We ran r2SCAN+rVV10 on a single V adatom on Si(111), with one Cl on each top Si atom (remark: a lower site may have been missed; the adatom is metastable, as it's lower once it enters or rearranges the surface; may depend on the cell and k-mesh) and found that its nearest-neighbor Cl distance at the lowest-energy site is 2.48 Å, its vertical distance above the outermost atom of the clean surface, at the minimum-energy site is -1.20 Å, its Bader charge at the lowest-energy site is 1.16 e and its Hirshfeld spin moment (absolute value) of the adsorbed atom at its global-minimum adsorption site is 2.63 μB.